Calculated properties

1. zinc-blende silicon carbide, cobalt atom occupying a carbon lattice site, charge state +1, off-site Co (interstitial–vacancy-like), free-carrier scattering neglected, defect concentration 1×10²⁰ cm⁻³: r2SCAN + T-matrix and Boltzmann transport (remark: this method missed its lab check on dopants that give free carriers) mode-averaged phonon scattering rate at 2 THz due solely to defect-induced mass disorder 0.20 ns⁻¹, mode-averaged phonon scattering rate at 3 THz due solely to defect-induced mass disorder 1.3 ns⁻¹, mode-averaged phonon scattering rate at 4 THz due solely to defect-induced mass disorder 5.5 ns⁻¹, mode-averaged phonon scattering rate at 6 THz due solely to defect-induced mass disorder 77 ns⁻¹, mode-averaged phonon scattering rate at 8 THz due solely to defect-induced mass disorder 130 ns⁻¹, mode-averaged phonon scattering rate at 12 THz due solely to defect-induced mass disorder 49 ns⁻¹
2. alpha-gallium oxide, carbon atom occupying a gallium lattice site, off-centre C configuration, q = +1, n_def = 1 × 10^20 cm^-3, phonon–electron scattering omitted: HSE06 (partly with r2SCAN force constants) + T-matrix and Boltzmann transport (remark: the same calculation in r2SCAN missed its lab check on dopants that give free carriers) mode-averaged phonon scattering rate at 1.5 THz due solely to defect-induced mass disorder 0.16 ns⁻¹, mode-averaged phonon scattering rate at 2 THz due solely to defect-induced mass disorder 0.49 ns⁻¹, mode-averaged phonon scattering rate at 3 THz due solely to defect-induced mass disorder 2.6 ns⁻¹, mode-averaged phonon scattering rate at 4 THz due solely to defect-induced mass disorder 11 ns⁻¹, mode-averaged phonon scattering rate at 6 THz due solely to defect-induced mass disorder 48 ns⁻¹, mode-averaged phonon scattering rate at 8 THz due solely to defect-induced mass disorder 56 ns⁻¹